DFT results

Formula  Space group  Functional  Remark  Result
Li2ZnF4  I4/mmm  TASK  -  computed smallest direct gap 8.448 eV
monoclinic Cs₂ThPbS₄  P2/m  MACE-MPA-0+D3(BJ) (machine-learned potential)  -  θD from elastic constants 198.4 K
Hg4PbSe4Te  Imm2  HSEsol  -  computed Eg 0.4 eV
monoclinic BaSrCa₃O₅  Cm  r2SCAN meta-GGA  -  enthalpy of formation -3.0 eV atom⁻¹
tetragonal FeCoSi₂  P4/mmm  MACE-MPA-0 (machine-learned potential)  -  bulk modulus K 333 GPa
tetragonal MgRhCu₂  I4/mmm  DFT (PBEsol)  without LO-TO splitting  ω_max(Γ) 303 cm-1
Cr3PtN  Pm-3m  SevenNet-0 (machine-learned potential)  not the ground state; without LO-TO splitting  ω_max(Γ) 575 cm-1
monoclinic Sr₂SiGeO₆  P2₁  r2SCAN meta-GGA  without LO-TO splitting  ω_max(Γ) 1030 cm-1